Computed values

GGA-PBEsol predicts that Cu3S2Tl (No. 164) (remark: doubtful) has a direction-averaged optical dielectric constant of 9.210, a direction-averaged lattice contribution to the thermal conductivity at room temperature of 0.928 W/(m·K), an in-plane (⊥ c) lattice thermal conductivity at room temperature of 1.176 W/(m·K), a κL,c(300 K) of 0.431 W/(m·K), an average lattice thermal conductivity of the isotopically pure crystal at room temperature of 0.930 W/(m·K) and a directionally averaged long-wavelength refractive index of 3.035.
r²SCAN+D3(BJ) gives Cu3O6ScY2 (No. 12) a direction-averaged optical dielectric constant of 4.918 and a directionally averaged long-wavelength refractive index of 2.218.
GGA-PBEsol gives AlNaSTe (No. 24) a direction-averaged optical dielectric constant of 5.215 and a directionally averaged long-wavelength refractive index of 2.284.
r²SCAN predicts that Sb3AsN4O4 (P1) has a direction-averaged optical dielectric constant of 3.895 and a directionally averaged long-wavelength refractive index of 1.974.
r²SCAN+D3(BJ)-ATM predicts that ordered Cs2PtSTe0.5Se0.5 (No. 8) (at 2 GPa) has a direction-averaged optical dielectric constant of 5.764 and a directionally averaged long-wavelength refractive index of 2.401.
GGA-PBEsol gives ordered BeCdS0.5Te1.5 (No. 115) (remark: doubtful) a direction-averaged optical dielectric constant of 8.417 and a directionally averaged long-wavelength refractive index of 2.901.
GGA-PBEsol gives ordered Mg0.5Cd0.5O (No. 160) (at 2 GPa) (remark: doubtful) a direction-averaged optical dielectric constant of 4.881 and a directionally averaged long-wavelength refractive index of 2.209.
r²SCAN gives ordered Rb0.5Li0.5TlBr0.5Cl1.5 (No. 6) a direction-averaged optical dielectric constant of 3.104 and a directionally averaged long-wavelength refractive index of 1.762.
GGA-PBEsol predicts that AsBr2ISr3 (No. 123) (remark: doubtful) has a direction-averaged optical dielectric constant of 5.253 and a directionally averaged long-wavelength refractive index of 2.292.
GGA-PBEsol gives chalcopyrite zinc silicon arsenide (remark: doubtful) a direction-averaged optical dielectric constant of 12.95 and a directionally averaged long-wavelength refractive index of 3.599. As measured, it has an electronic permittivity of 10.475 (along c) and a refractive index of 3.19 (chalcopyrite, at 10600 nm).
r²SCAN+D3(BJ) gives tin(IV) sulfide (SnS2) (No. 33) a direction-averaged optical dielectric constant of 5.166 and a directionally averaged long-wavelength refractive index of 2.273. Experimentally, SnS2 (P-3m1) has an electronic permittivity of 5.7 (along c, infrared reflectivity) and a refractive index of 2.16 (at 589 nm, least principal value).
r²SCAN predicts that CdPbSTe (No. 8) (remark: doubtful) has a direction-averaged optical dielectric constant of 14.35 and a directionally averaged long-wavelength refractive index of 3.788.